DFT results

crystal  space group  system  theory  total magnetic moment per atom [μB per atom]
Sn₂Co₄LuLa₃  Amm2  pressure: 1.5 GPa  DFT-PBEsol  0.11
Mn₆BGe₂  P6̄2m  -  TM  1.89
PbCo₄Sc₅  P4/mmm  -  WC  0.04
Zn₄Pd₃Mn  P4/mmm  +1% (001) biaxial strain  DFT-PBEsol  0.36
Co3AgCu4  Pmm2  on the lattice of Pt3AgCu4  DFT (r2SCAN)  0.72
Fe₂Mn₂Sc₄Si₃Ge  Pm  +1.5% (010) biaxial strain  hybrid DFT (HSE06)  1.09
RuMnBr₆  C2/m  (010) biaxial strain, ε_∥ = -2.4%, ε_⊥ = 0  rev-vdW-DF2  0.66
Zn₄Pt₅Co  P4/mmm  -0.5% (001) biaxial strain  DFT-PBEsol  0.24
MnPb₂Te₄  R3̄m  -  DFT (r2SCAN)  0.51
Co4Au  I4/m  spins ferromagnetic  DFT (LDA)  1.27
Co₃RuNbTa  R3m  +2.4% (112̄0) biaxial strain  SCAN+rVV10  0.81
NbRu2Fe  P4/mmm  -  DFT (r2SCAN)  1.13